Relaxed structures from a DFT study of Sb on Al's site at the intrinsic stacking fault on (111) in AlN (F-43m)

They can include metastable forms, forms that only their symmetry keeps from distorting, and reference structures, such as a clean host or a free molecule. Many lattices were held, and may come from another functional. Learned potentials proposed many of the starting structures, and made any amorphous part.

A periodic cell with the fault and a point defect at one site (131 Al, 132 N and 1 Sb atoms), relaxed in r2SCAN:
264
Lattice="9.2651 -5.3492 0 0 10.6984 0 0 0 27.6933" pbc="T T T"
Al 7.697 -2.682 0.008
Al 6.161 -0.009 0.005
Al 9.239 -0.004 0.004
Al 7.699 2.667 0.014
Al 3.073 5.34 0.005
Al 6.159 5.334 0.014
Al 9.248 5.339 0.004
Al 1.526 8.006 0.007
Al 4.616 8.003 0.004
N 3.192 -0.25 1.747
N 1.381 2.889 1.746
N 7.708 -2.687 1.908
N 6.187 -0.01 1.903
N 9.224 0.047 1.902
N 4.556 2.63 1.936
N 7.681 2.675 1.911
N 6.157 5.314 1.911
N 9.243 5.336 1.887
N 3.085 5.363 1.903
N 1.527 8.018 1.908
N 4.653 7.964 1.902
Al 4.703 -0.971 2.522
Al 1.538 -0.885 2.543
Al 7.728 -0.898 2.536
Al 0.004 1.774 2.543
Al 9.239 1.807 2.539
Al 7.71 4.451 2.537
Al 1.511 4.559 2.521
Al 3.087 7.141 2.536
Al 6.185 7.097 2.539
Al 6.165 1.754 2.557
Al 4.602 4.461 2.557
Sb 2.801 1.617 2.656
N 6.193 -3.56 4.435
N 4.654 -0.878 4.428
N 7.739 -0.883 4.433
N 6.209 1.786 4.444
N 1.567 4.469 4.428
N 4.652 4.483 4.444
N 7.736 4.466 4.435
N 0.014 7.142 4.435
N 3.105 7.143 4.433
N -0.001 1.808 4.452
N 1.566 9.793 4.452
N 3.212 1.855 4.728
Al 7.734 -4.448 5.071
Al 3.108 -1.777 5.07
Al 6.203 -1.78 5.066
Al 1.556 0.898 5.062
Al 4.719 0.883 5.148
Al 7.75 0.895 5.067
Al 0.015 3.579 5.07
Al 3.125 3.645 5.148
Al 6.191 3.574 5.068
Al 1.56 6.261 5.066
Al 4.651 6.263 5.067
Al 0.015 8.921 5.071
N 7.733 -4.455 6.964
N 3.108 -1.772 6.963
N 6.2 -1.778 6.961
N 1.554 0.896 6.974
N 4.676 0.879 7.024
N 7.742 0.895 6.964
N 0.021 3.577 6.963
N 3.1 3.609 7.024
N 6.186 3.571 6.961
N 1.561 6.258 6.961
N 4.647 6.257 6.964
N 0.009 8.924 6.964
Al 4.652 -2.66 7.592
Al 7.743 -2.672 7.587
Al 0.013 0.007 7.594
Al 3.103 0.008 7.601
Al 6.213 -0.006 7.619
Al 1.559 2.683 7.601
Al 4.645 2.681 7.606
Al 7.733 2.68 7.589
Al 0.023 5.358 7.592
Al 3.102 5.383 7.619
Al 6.188 5.356 7.589
Al 1.558 8.04 7.587
N 4.647 -2.664 9.485
N 7.736 -2.67 9.482
N 0.008 0.004 9.488
N 3.099 0.006 9.495
N 6.2 0 9.505
N 1.555 2.68 9.495
N 4.646 2.682 9.499
N 7.731 2.679 9.483
N 0.016 5.355 9.485
N 3.101 5.369 9.504
N 6.186 5.355 9.483
N 1.556 8.034 9.482
Al 6.189 -3.56 10.109
Al 1.553 -0.884 10.114
Al 4.646 -0.884 10.116
Al 7.742 -0.891 10.118
Al 0.012 1.786 10.114
Al 3.1 1.789 10.118
Al 6.19 1.787 10.117
Al 1.558 4.465 10.116
Al 4.644 4.466 10.117
Al 7.73 4.462 10.11
Al 0.012 7.139 10.109
Al 3.1 7.149 10.118
N 6.185 -3.562 12.002
N 1.551 -0.887 12.006
N 4.641 -0.887 12.008
N 7.733 -0.89 12.009
N 0.007 1.786 12.006
N 3.097 1.787 12.01
N 6.186 1.787 12.009
N 1.553 4.462 12.008
N 4.641 4.463 12.009
N 7.727 4.461 12.003
N 0.009 7.136 12.002
N 3.097 7.141 12.009
Al 7.728 -4.455 12.629
Al 3.095 -1.776 12.632
Al 6.186 -1.779 12.63
Al 1.551 0.895 12.631
Al 4.641 0.896 12.632
Al 7.73 0.894 12.63
Al 0.01 3.568 12.632
Al 3.097 3.571 12.632
Al 6.184 3.57 12.631
Al 1.552 6.246 12.629
Al 4.64 6.247 12.63
Al 0.006 8.919 12.629
N 7.725 -4.456 14.511
N 3.092 -1.78 14.513
N 6.181 -1.782 14.512
N 1.548 0.893 14.512
N 4.637 0.894 14.513
N 7.726 0.893 14.512
N 0.005 3.567 14.513
N 3.093 3.568 14.513
N 6.181 3.568 14.512
N 1.548 6.243 14.511
N 4.637 6.243 14.512
N 0.003 8.917 14.511
Al 6.181 -3.565 15.126
Al 1.547 -0.89 15.126
Al 4.637 -0.89 15.126
Al 7.725 -0.89 15.126
Al 0.003 1.784 15.126
Al 3.092 1.785 15.126
Al 6.181 1.785 15.126
Al 1.548 4.46 15.126
Al 4.636 4.46 15.126
Al 7.724 4.459 15.127
Al 0.004 7.134 15.126
Al 3.092 7.134 15.126
N 6.177 -3.567 17.008
N 9.264 -3.567 17.009
N 4.632 -0.892 17.008
N 7.72 -0.892 17.008
N 3.087 1.782 17.008
N 6.176 1.783 17.008
N 1.544 4.457 17.008
N 4.632 4.457 17.008
N 7.72 4.457 17.009
N 0 7.132 17.008
N 3.088 7.131 17.008
N 1.543 9.806 17.008
Al 6.176 -1.784 17.622
Al 9.264 -1.784 17.622
Al 1.542 0.89 17.622
Al 4.631 0.891 17.621
Al 7.72 0.891 17.622
Al 3.087 3.565 17.621
Al 6.176 3.565 17.623
Al 9.264 3.565 17.623
Al 1.543 6.24 17.622
Al 4.632 6.24 17.622
Al 7.72 6.24 17.623
Al 3.087 8.914 17.622
N 6.171 -1.786 19.513
N 9.259 -1.786 19.513
N 1.537 0.887 19.513
N 4.626 0.888 19.512
N 7.715 0.889 19.514
N 3.083 3.561 19.512
N 6.172 3.563 19.515
N 9.26 3.563 19.515
N 1.539 6.237 19.513
N 4.628 6.237 19.514
N 7.715 6.238 19.515
N 3.083 8.911 19.513
Al 7.714 -2.678 20.138
Al 3.081 -0.004 20.136
Al 6.169 -0.002 20.135
Al 9.259 -0.003 20.137
Al 1.537 2.671 20.136
Al 4.626 2.671 20.137
Al 7.716 2.672 20.14
Al 3.083 5.344 20.135
Al 6.172 5.346 20.14
Al 9.258 5.345 20.139
Al 1.538 8.019 20.138
Al 4.627 8.02 20.137
N 7.709 -2.679 22.03
N 3.076 -0.007 22.027
N 6.162 -0.002 22.024
N 9.254 -0.005 22.028
N 1.532 2.667 22.027
N 4.622 2.668 22.028
N 7.712 2.67 22.033
N 3.08 5.338 22.024
N 6.169 5.344 22.033
N 9.252 5.342 22.031
N 1.535 8.016 22.029
N 4.623 8.016 22.028
Al 4.621 -0.898 22.648
Al 7.704 -0.893 22.647
Al 3.076 1.776 22.648
Al 1.533 4.451 22.648
Al 3.078 7.118 22.647
Al 9.252 -3.574 22.651
Al 6.167 1.779 22.652
Al 9.255 1.776 22.658
Al 4.624 4.451 22.652
Al 7.71 4.451 22.663
Al 6.166 7.127 22.658
Al 1.531 9.799 22.651
N 9.248 -3.576 24.544
N 4.614 -0.901 24.54
N 7.692 -0.89 24.534
N 3.073 1.774 24.541
N 6.165 1.78 24.544
N 1.527 4.447 24.54
N 4.624 4.449 24.544
N 3.075 7.106 24.534
N 1.527 9.796 24.544
N 9.253 1.774 24.552
N 7.705 4.448 24.56
N 6.162 7.126 24.552
Al 9.231 -1.783 25.145
Al 3.071 8.886 25.145
Al 6.158 -1.789 25.177
Al 1.528 0.882 25.164
Al 4.623 0.885 25.157
Al 7.704 0.887 25.176
Al 3.078 3.561 25.156
Al 6.16 3.556 25.184
Al 9.251 3.555 25.182
Al 1.53 6.227 25.177
Al 4.62 6.228 25.176
Al 7.704 6.234 25.182
N 9.206 -1.773 27.021
N 4.624 0.882 27.047
N 3.076 3.563 27.047
N 3.067 8.859 27.021
N 6.151 -1.791 27.073
N 1.538 0.888 27.069
N 7.698 0.89 27.069
N 6.145 3.547 27.089
N 9.247 3.554 27.076
N 1.525 6.222 27.073
N 4.62 6.221 27.069
N 7.702 6.231 27.076
Al 3.097 -0.061 27.604
Al 1.496 2.713 27.604
Al 4.591 2.651 27.688

A periodic cell with the fault and a point defect at one site (131 Al, 132 N and 1 Sb atoms), relaxed in r2SCAN:
264
Lattice="9.2651 -5.3492 0 0 10.6984 0 0 0 27.6933" pbc="T T T"
Al 4.629 -2.672 0.018
Al 7.667 -2.59 0.048
Al 3.189 0.005 0.048
Al 6.177 0 0.021
Al 7.675 2.586 0.048
Al 4.637 2.677 0.018
Al 1.598 2.759 0.048
Al 0 5.345 0.018
Al 3.089 5.349 0.022
Al 6.077 5.354 0.048
Al 1.591 7.935 0.048
N 0.001 0 1.827
N 4.636 -2.676 1.918
N 7.716 -2.655 1.931
N 3.108 -0.005 1.931
N 6.177 0 1.923
N 1.55 2.694 1.931
N 4.63 2.673 1.918
N 7.708 2.661 1.931
N 3.089 5.349 1.923
N 6.158 5.345 1.931
N 0 5.353 1.918
N 1.558 8.01 1.931
Al 6.176 -3.565 2.544
Al 1.561 -0.901 2.514
Al 0 1.802 2.514
Al 3.09 1.784 2.544
Al 7.705 4.449 2.514
Al 0 7.132 2.544
Al 4.644 -0.899 2.558
Al 7.723 -0.878 2.558
Al 6.165 1.778 2.558
Al 1.543 4.471 2.558
Al 4.623 4.451 2.558
Al 3.1 7.127 2.558
N 6.176 -3.565 4.438
N 1.538 -0.887 4.411
N 4.635 -0.893 4.446
N 7.722 -0.889 4.446
N 0.001 1.775 4.411
N 3.09 1.784 4.438
N 6.175 1.783 4.446
N 1.544 4.46 4.446
N 4.632 4.457 4.446
N 7.728 4.462 4.411
N 0 7.132 4.438
N 3.091 7.132 4.446
Al 7.722 -4.458 5.053
Al 3.084 -1.78 5.06
Al 6.178 -1.784 5.069
Al 1.544 0.891 5.053
Al 4.632 0.892 5.069
Al 7.722 0.893 5.069
Al 0.001 3.561 5.06
Al 3.088 3.565 5.07
Al 6.182 3.569 5.06
Al 1.544 6.242 5.069
Al 4.634 6.241 5.07
Al 0.001 8.917 5.053
N 7.723 -4.458 6.947
N 1.544 0.891 6.947
N 0.001 8.917 6.947
N 3.084 -1.78 6.952
N 6.177 -1.783 6.959
N 4.633 0.892 6.959
N 7.722 0.891 6.959
N 0.001 3.561 6.952
N 3.09 3.566 6.959
N 6.182 3.569 6.952
N 1.544 6.24 6.959
N 4.633 6.242 6.959
Al 4.63 -2.673 7.583
Al 7.721 -2.676 7.582
Al 0.001 0 7.578
Al 3.087 0.002 7.582
Al 6.177 0 7.585
Al 1.545 2.673 7.582
Al 4.636 2.676 7.583
Al 7.724 2.675 7.582
Al 0.001 5.346 7.583
Al 3.089 5.349 7.586
Al 6.179 5.351 7.582
Al 1.543 8.024 7.582
N 4.631 -2.674 9.475
N 7.721 -2.676 9.474
N 0.001 0 9.471
N 3.088 0.001 9.474
N 6.177 0 9.477
N 1.545 2.673 9.474
N 4.635 2.676 9.475
N 7.723 2.675 9.474
N 0.001 5.347 9.475
N 3.089 5.349 9.477
N 6.178 5.35 9.474
N 1.544 8.024 9.474
Al 6.176 -3.566 10.103
Al 1.544 -0.891 10.102
Al 4.632 -0.891 10.104
Al 7.721 -0.893 10.104
Al 0.001 1.782 10.102
Al 3.09 1.783 10.103
Al 6.179 1.783 10.104
Al 1.545 4.456 10.104
Al 4.634 4.458 10.104
Al 7.722 4.458 10.102
Al 0.001 7.131 10.103
Al 3.088 7.132 10.104
N 6.177 -3.566 11.995
N 1.545 -0.891 11.994
N 4.633 -0.891 11.996
N 7.722 -0.892 11.996
N 0.001 1.783 11.994
N 3.089 1.783 11.995
N 6.178 1.783 11.996
N 1.545 4.457 11.996
N 4.634 4.458 11.996
N 7.722 4.458 11.994
N 0.001 7.132 11.995
N 3.089 7.132 11.996
Al 7.721 -4.458 12.623
Al 3.089 -1.783 12.624
Al 6.177 -1.783 12.624
Al 1.545 0.892 12.623
Al 4.634 0.892 12.624
Al 7.722 0.891 12.624
Al 0.001 3.566 12.624
Al 3.089 3.566 12.624
Al 6.178 3.566 12.624
Al 1.545 6.24 12.624
Al 4.633 6.241 12.624
Al 0.001 8.915 12.623
N 7.721 -4.458 14.505
N 3.089 -1.783 14.506
N 6.177 -1.783 14.506
N 1.545 0.891 14.505
N 4.633 0.892 14.506
N 7.722 0.891 14.506
N 0.001 3.566 14.506
N 3.089 3.566 14.506
N 6.178 3.566 14.506
N 1.545 6.24 14.506
N 4.633 6.241 14.506
N 0.001 8.915 14.505
Al 6.177 -3.566 15.125
Al 1.545 -0.892 15.124
Al 4.633 -0.892 15.124
Al 7.722 -0.892 15.124
Al 0.001 1.783 15.124
Al 3.089 1.783 15.125
Al 6.178 1.783 15.124
Al 1.545 4.457 15.124
Al 4.633 4.458 15.125
Al 7.722 4.458 15.124
Al 0.001 7.132 15.125
Al 3.089 7.132 15.124
N 6.177 -3.566 17.007
N 1.545 -0.892 17.006
N 4.633 -0.891 17.007
N 7.721 -0.892 17.007
N 0.001 1.783 17.006
N 3.089 1.783 17.007
N 6.178 1.783 17.007
N 1.545 4.457 17.007
N 4.633 4.458 17.007
N 7.722 4.458 17.006
N 0.001 7.132 17.007
N 3.089 7.132 17.007
Al 7.722 -4.458 17.625
Al 3.089 -1.783 17.624
Al 6.177 -1.783 17.625
Al 1.544 0.891 17.625
Al 4.634 0.892 17.625
Al 7.721 0.891 17.625
Al 0.001 3.566 17.624
Al 3.089 3.566 17.625
Al 6.178 3.566 17.624
Al 1.545 6.24 17.625
Al 4.633 6.241 17.625
Al 0.001 8.916 17.625
N 7.722 -4.458 19.516
N 3.088 -1.783 19.516
N 6.176 -1.782 19.517
N 1.544 0.891 19.516
N 4.634 0.892 19.517
N 7.721 0.89 19.517
N 0 3.565 19.516
N 3.09 3.567 19.517
N 6.178 3.567 19.516
N 1.545 6.239 19.517
N 4.632 6.241 19.517
N 0 8.916 19.516
Al 4.631 -2.674 20.145
Al 7.72 -2.675 20.143
Al 0 0 20.147
Al 3.089 0.001 20.143
Al 6.177 0 20.147
Al 1.546 2.674 20.143
Al 4.635 2.676 20.145
Al 7.722 2.674 20.143
Al 0 5.347 20.145
Al 3.089 5.349 20.147
Al 6.177 5.35 20.143
Al 1.544 8.023 20.143
N 4.629 -2.672 22.037
N 7.718 -2.675 22.033
N 0 0 22.042
N 3.09 0.003 22.033
N 6.177 0 22.041
N 1.548 2.675 22.033
N 4.637 2.677 22.037
N 7.723 2.672 22.033
N 0 5.345 22.037
N 3.089 5.349 22.042
N 6.176 5.352 22.033
N 1.543 8.021 22.033
Al 6.174 -3.564 22.662
Al 1.55 -0.895 22.661
Al 4.63 -0.89 22.667
Al 7.722 -0.895 22.667
Al 0 1.79 22.661
Al 3.092 1.785 22.662
Al 6.18 1.785 22.667
Al 1.544 4.455 22.667
Al 4.636 4.459 22.667
Al 7.715 4.455 22.661
Al 0 7.128 22.662
Al 3.086 7.134 22.667
N 1.568 -0.905 24.549
N 0 1.811 24.549
N 7.697 4.444 24.549
N 6.171 -3.563 24.552
N 4.632 -0.889 24.563
N 7.72 -0.893 24.563
N 3.094 1.787 24.552
N 6.18 1.783 24.563
N 1.546 4.456 24.563
N 4.634 4.461 24.563
N 0 7.126 24.551
N 3.086 7.132 24.563
Al 7.727 -4.461 25.181
Al 3.094 -1.786 25.188
Al 6.173 -1.781 25.185
Al 1.539 0.889 25.181
Al 4.637 0.894 25.185
Al 7.721 0.887 25.185
Al 0 3.572 25.188
Al 3.093 3.569 25.185
Al 6.172 3.564 25.187
Al 1.544 6.236 25.185
Al 4.629 6.244 25.185
Al 0 8.922 25.18
N 7.456 -4.304 27.113
N 3.075 -1.775 27.098
N 6.138 -1.746 27.08
N 7.709 0.84 27.08
N 4.684 0.908 27.08
N 1.809 1.045 27.113
N 0 3.551 27.098
N 3.128 3.603 27.08
N 6.19 3.574 27.098
N 1.556 6.189 27.08
N 4.582 6.257 27.08
N 0.001 8.61 27.113
Sb 0.001 0 27.339

A periodic cell with the fault and a point defect at one site (131 Al, 132 N and 1 Sb atoms), relaxed in r2SCAN:
264
Lattice="9.2651 -5.3492 0 0 10.6984 0 0 0 27.6933" pbc="T T T"
Al 4.641 -2.68 0.016
Al 7.689 -2.573 0.002
Al 3.078 -0.028 0.037
Al 6.152 0.025 0.018
Al 9.264 0.01 0.016
Al 1.514 2.679 0.037
Al 4.623 2.669 0.016
Al 7.716 2.682 0.021
Al 3.098 5.315 0.018
Al 6.181 5.341 0.021
Al 1.616 7.945 0.002
Sb 8.978 5.183 0.136
N 4.651 -2.665 1.912
N 7.744 -2.662 1.908
N 3.121 0.004 1.924
N 6.191 0.011 1.914
N 1.564 2.701 1.924
N 4.648 2.683 1.914
N 7.742 2.661 1.931
N 0.017 5.361 1.912
N 3.105 5.356 1.914
N 6.176 5.375 1.931
N 1.567 8.038 1.908
N 0.124 0.071 2.208
Al 6.192 -3.553 2.55
Al 4.662 -0.887 2.547
Al 7.737 -0.87 2.546
Al 3.103 1.792 2.548
Al 1.562 4.481 2.547
Al 7.733 4.464 2.541
Al 0.019 7.139 2.55
Al 3.115 7.135 2.546
Al 1.631 -0.9 2.628
Al 6.192 1.79 2.551
Al 0.036 1.863 2.628
Al 4.646 4.468 2.55
N 6.197 -3.555 4.443
N 4.654 -0.888 4.443
N 7.737 -0.874 4.44
N 3.098 1.788 4.44
N 6.185 1.792 4.443
N 1.558 4.474 4.443
N 4.644 4.461 4.443
N 0.02 7.144 4.442
N 3.112 7.138 4.44
N 1.587 -0.904 4.503
N 0.011 1.826 4.503
N 7.73 4.463 4.453
Al 7.736 -4.45 5.079
Al 3.125 -1.788 5.097
Al 6.199 -1.774 5.071
Al 1.556 0.899 5.083
Al 4.644 0.897 5.068
Al 7.735 0.908 5.066
Al 0.014 3.6 5.097
Al 3.099 3.573 5.068
Al 6.189 3.573 5.073
Al 4.654 6.244 5.066
Al 1.563 6.256 5.071
Al 0.015 8.924 5.079
N 7.732 -4.452 6.972
N 3.112 -1.782 6.982
N 6.193 -1.777 6.964
N 1.557 0.899 6.976
N 4.643 0.896 6.961
N 7.733 0.902 6.961
N 0.013 3.586 6.982
N 3.098 3.572 6.962
N 6.185 3.571 6.966
N 4.647 6.245 6.961
N 1.558 6.252 6.964
N 0.011 8.922 6.972
Al 4.653 -2.673 7.597
Al 7.735 -2.668 7.594
Al 0.011 0.006 7.596
Al 3.101 0.005 7.595
Al 6.189 0.007 7.587
Al 1.555 2.683 7.595
Al 4.641 2.679 7.588
Al 7.73 2.683 7.592
Al 0.012 5.366 7.597
Al 3.101 5.356 7.587
Al 6.189 5.353 7.592
Al 1.558 8.032 7.594
N 4.644 -2.673 9.488
N 7.73 -2.67 9.487
N 0.008 0.004 9.488
N 3.098 0.004 9.487
N 6.185 0.004 9.481
N 1.552 2.68 9.487
N 4.639 2.678 9.481
N 7.728 2.679 9.485
N 0.008 5.358 9.488
N 3.096 5.354 9.481
N 6.184 5.352 9.485
N 1.553 8.029 9.487
Al 6.187 -3.564 10.112
Al 1.552 -0.887 10.112
Al 4.641 -0.888 10.109
Al 7.728 -0.886 10.109
Al 0.008 1.787 10.112
Al 3.096 1.787 10.11
Al 6.183 1.787 10.107
Al 1.552 4.463 10.109
Al 4.639 4.461 10.107
Al 7.728 4.461 10.11
Al 0.007 7.139 10.112
Al 3.097 7.136 10.109
N 6.182 -3.565 12.003
N 1.549 -0.889 12.003
N 4.638 -0.89 12.001
N 7.725 -0.889 12.001
N 0.005 1.785 12.004
N 3.093 1.785 12.002
N 6.18 1.785 12
N 1.549 4.46 12.001
N 4.636 4.459 12
N 7.725 4.459 12.002
N 0.004 7.135 12.003
N 3.093 7.134 12.001
Al 7.725 -4.456 12.627
Al 3.093 -1.782 12.626
Al 6.181 -1.782 12.626
Al 1.549 0.894 12.627
Al 4.636 0.893 12.626
Al 7.724 0.894 12.626
Al 0.004 3.568 12.626
Al 3.092 3.568 12.626
Al 6.18 3.568 12.625
Al 1.548 6.243 12.626
Al 4.636 6.242 12.626
Al 0.004 8.918 12.627
N 7.721 -4.458 14.509
N 3.089 -1.783 14.508
N 6.177 -1.783 14.508
N 1.545 0.892 14.508
N 4.633 0.891 14.508
N 7.721 0.891 14.508
N 0 3.566 14.508
N 3.089 3.566 14.508
N 6.177 3.565 14.508
N 1.545 6.24 14.508
N 4.633 6.24 14.508
N 0 8.915 14.509
Al 6.176 -3.567 15.122
Al 1.544 -0.892 15.122
Al 4.633 -0.892 15.122
Al 7.721 -0.892 15.122
Al 0 1.782 15.122
Al 3.089 1.783 15.123
Al 6.176 1.782 15.123
Al 1.545 4.457 15.122
Al 4.632 4.457 15.123
Al 7.72 4.457 15.123
Al 0 7.131 15.122
Al 3.088 7.132 15.122
N 9.261 -3.57 17.003
N 4.629 -0.893 17.005
N 7.718 -0.895 17.005
N 3.085 1.781 17.006
N 6.173 1.78 17.005
N 9.261 1.78 17.005
N 1.541 4.454 17.005
N 4.629 4.455 17.006
N 7.716 4.454 17.005
N 3.085 7.13 17.005
N 6.172 7.13 17.005
N 1.539 9.805 17.003
Al 6.172 -1.785 17.619
Al 9.262 -1.788 17.616
Al 1.54 0.889 17.618
Al 4.629 0.889 17.621
Al 7.717 0.888 17.619
Al 3.085 3.564 17.621
Al 6.172 3.563 17.62
Al 9.26 3.563 17.617
Al 1.541 6.237 17.619
Al 4.628 6.238 17.619
Al 7.716 6.237 17.618
Al 3.083 8.914 17.616
N 6.167 -1.787 19.51
N 9.258 -1.793 19.507
N 1.536 0.886 19.51
N 4.626 0.888 19.514
N 7.713 0.885 19.511
N 3.082 3.562 19.514
N 6.166 3.56 19.513
N 9.255 3.56 19.509
N 1.536 6.234 19.51
N 4.623 6.237 19.511
N 7.711 6.235 19.509
N 3.076 8.914 19.506
Al 7.712 -2.68 20.131
Al 3.081 -0.003 20.134
Al 6.169 -0.006 20.139
Al 9.257 -0.013 20.13
Al 1.538 2.669 20.134
Al 4.623 2.669 20.143
Al 7.71 2.668 20.133
Al 3.08 5.345 20.139
Al 6.166 5.343 20.133
Al 9.255 5.343 20.13
Al 1.535 8.018 20.131
Al 4.618 8.023 20.13
N 7.705 -2.685 22.022
N 3.078 -0.002 22.025
N 6.166 -0.008 22.032
N 9.253 -0.025 22.016
N 1.537 2.667 22.025
N 4.618 2.667 22.04
N 7.706 2.665 22.026
N 3.076 5.344 22.032
N 6.161 5.341 22.026
N 9.252 5.342 22.022
N 1.528 8.015 22.022
N 4.605 8.026 22.016
Al 9.257 -3.57 22.638
Al 9.25 1.755 22.628
Al 7.707 4.449 22.644
Al 6.144 7.133 22.628
Al 1.536 9.802 22.638
Al 4.617 -0.895 22.656
Al 7.708 -0.905 22.657
Al 3.073 1.774 22.666
Al 6.164 1.773 22.661
Al 1.533 4.447 22.656
Al 4.617 4.452 22.661
Al 3.071 7.127 22.657
N 9.254 -3.568 24.528
N 4.611 -0.892 24.55
N 9.246 1.728 24.503
N 1.533 4.44 24.55
N 7.716 4.455 24.548
N 6.119 7.143 24.503
N 1.537 9.799 24.528
N 7.703 -0.909 24.553
N 3.058 1.766 24.57
N 6.16 1.772 24.555
N 4.615 4.449 24.556
N 3.064 7.126 24.553
Al 7.675 -4.419 25.084
Al 0.01 8.856 25.084
Al 6.152 -1.786 25.178
Al 9.251 -1.791 25.179
Al 1.505 0.869 25.169
Al 4.612 0.885 25.188
Al 7.704 0.875 25.182
Al 3.072 3.552 25.188
Al 6.161 3.557 25.177
Al 1.529 6.221 25.178
Al 4.61 6.234 25.182
Al 3.075 8.907 25.179
N 7.559 -4.243 26.92
N 0.105 8.668 26.92
N 9.263 -1.768 27.077
N 6.137 -1.735 27.076
N 1.469 0.848 27.11
N 4.593 0.893 27.084
N 7.705 0.887 27.081
N 3.07 3.532 27.084
N 6.156 3.554 27.06
N 1.566 6.182 27.076
N 4.62 6.23 27.081
N 3.101 8.906 27.077
